Calculated properties

[r2SCAN meta-GGA] Mn1 Na2 O2 (space group P-3m1): volume = 14.7 Å³ per atom
[DFT-LDA] B4 P1 Sb3 (space group R3m): volume = 15.9 Å³ per atom